Simulation summary

Formula	Case	Theory	Remark	log10(k_rev/s⁻¹) with zero-point energy correction at 125 °C	log10(k_rev/s⁻¹) with zero-point energy correction at 400 °C
O dangling bond (backed by one Si) near the interface of SiO2 on Si(001)	3.8 Å into the amorphous SiO2 from interface 1, total charge 0, reaction: O-H + H′2 → O-H′ + HH′	HISS + transition-state theory with a kT/h prefactor	one path at one site in one model; the same calculation in HSE06 missed its lab check	-25.7	-9.7
Si DB with three Si nearest neighbours near the interface of Si(001)/SiO2/HfO2	0.6 Å into the Si from interface 4, the lower (001) face of Si against SiO2, total charge 0, reaction: Si-H + H2O → Si-OH + H2	RPBE + transition-state theory with a kT/h prefactor	one path at one site in one model; an end point may not be fully relaxed; the products have a lower arrangement; not checked against measurements	-6.7	1.6
interfacial Ge dangling bond (Si₂Ge back-bonds) at SiO2 on unstrained Si0.25Ge0.75(001)	1.4 Å into the Si0.25Ge0.75 from interface 1, total charge +1, reaction: Ge-H + H on an anion → bare Ge + H2	HSE06 + transition-state theory with a kT/h prefactor	one path at one site in one model; this method missed its lab check	7.9	10.2
O-vacancy defect near the interface of an amorphous SiO2 film on amorphous InGaZnO4	2.2 Å into the amorphous InGaZnO4 from interface 2, total charge +1, reaction: H in the O vacancy → the vacancy + H on a nearby anion	r²SCAN + transition-state theory with a kT/h prefactor	one path at one site in one model; the products have a lower arrangement; not checked against measurements	1.7	6.5
dangling bond on a Si atom with two Si-Ge bonds and one Si-O bond near the interface of a HfO2/SiO2 gate stack on Si0.75Ge0.25(001) pseudomorphically strained to Si	0.4 Å into the Si0.75Ge0.25 from interface 4, the lower (001) face of Si0.75Ge0.25 against SiO2, total charge 0, reaction: Si-H + HF → Si-F + H2	r²SCAN + transition-state theory with a kT/h prefactor	one path at one site in one model; the products have a lower arrangement; not checked against measurements	-18.4	-5.4
N dangling bond (backed by three Ga) near the interface of Al2O3 on GaN(0001)	1.0 Å into the GaN from interface 2, the N face, (000-1), of GaN against Al2O3, total charge 0, reaction: N• + H2 → N-H + H	r²SCAN + transition-state theory with a kT/h prefactor	one path at one site in one model; not checked against measurements	7.0	9.6
O vacancy near the a-Al2O3/c-In2O3(001) (bixbyite) interface	7.2 Å into the bixbyite In2O3 from interface 2, total charge 0, reaction: the O vacancy + H2 → 2 H on its cations	r²SCAN + transition-state theory with a kT/h prefactor	one path at one site in one model; an end point may not be fully relaxed; not checked against measurements	-2.4	4.1
Si dangling bond with three Si back-bonds near the SiO2/Si0.75Ge0.25(001) interface, the Si0.75Ge0.25 strained to Si	0.8 Å into the Si0.75Ge0.25 from interface 2, total charge 0, reaction: Si-H → bare Si + H in a nearby bond	r²SCAN + transition-state theory with a kT/h prefactor	one path at one site in one model; the products have a lower arrangement; the same calculation in HSE06 missed its lab check	7.3	9.8
O-vacancy defect near the interface of an amorphous HfO2 film on amorphous In2O3	1.6 Å into the amorphous In2O3 from interface 2, total charge 0, reaction: the O vacancy + H2 → 2 H on its cations	RPBE + transition-state theory with a kT/h prefactor	one path at one site in one model; may include a change elsewhere in the stack; not checked against measurements	6.8	9.5
an In dangling bond (backed by two P and one O) near the interface of Al2O3 on In-terminated InP(001)	0.4 Å into the InP from interface 2, the lower cation-terminated (001) face of InP against Al2O3, total charge 0, reaction: In-H → bare In + H in a nearby bond	RPBE + transition-state theory with a kT/h prefactor	one path at one site in one model; the bonds that change differ from those named; the products have a lower arrangement; not checked against measurements	2.1	6.7
an O vacancy near the interface of amorphous ZrO2 on amorphous SiO2	2.0 Å into the amorphous ZrO2 from interface 1, total charge +1, reaction: H in the O vacancy → the vacancy + H on a nearby anion	HSE06 + transition-state theory with a kT/h prefactor	one path at one site in one model; the products have a lower arrangement; not checked against measurements	9.6	11.2
a regular O atom near the interface of amorphous HfO2 on amorphous In3GaZn2O8	4.0 Å into the amorphous In3GaZn2O8 from interface 1, total charge +1, reaction: O-H → H on another O, sought towards the channel's middle	r²SCAN + transition-state theory with a kT/h prefactor	one path at one site in one model; the products have a lower arrangement; not checked against measurements	8.3	10.4
Si_3≡C• defect near the interface of SiO2 on the polar faces of 4H-SiC	0.8 Å into the 4H-SiC from interface 2, the C face, (000-1), of 4H-SiC against SiO2, total charge 0, reaction: C• + H2 → C-H + H	HISS + transition-state theory with a kT/h prefactor	one path at one site in one model; the products have a lower arrangement; the same calculation in HSE06 missed its lab check	10.8	11.9
O-vacancy defect near the interface of an amorphous Al2O3 film on amorphous InGaZnO4	2.4 Å into the amorphous InGaZnO4 from interface 1, total charge +1, reaction: H in the O vacancy → the vacancy + H on a nearby anion	HSE06 + transition-state theory with a kT/h prefactor	one path at one site in one model; the products have a lower arrangement; not checked against measurements	0.4	5.8
regular Si-Si bond site in the near-interface region of SiO2 on (001)-oriented Si0.5Ge0.5 pseudomorphically strained to Si	1.6 Å into the Si0.5Ge0.5 from interface 1, total charge 0, reaction: Si-Si + HF → Si-F + H-Si	r²SCAN+rVV10 + transition-state theory with a kT/h prefactor	one path at one site in one model; the products have a lower arrangement; not checked against measurements	-7.1	1.3
near-interface Si dangling bond (back bonds: 2 N, 1 O) in Si4O5N2 on Si(001)	1.9 Å into the amorphous Si4O5N2 from interface 1, total charge 0, reaction: Si• + NH3 → Si-NH2 + H	HISS + transition-state theory with a kT/h prefactor	one path at one site in one model; the bonds that change differ from those named; the released atom ends up bonded, not free; not checked against measurements	-5.2	2.4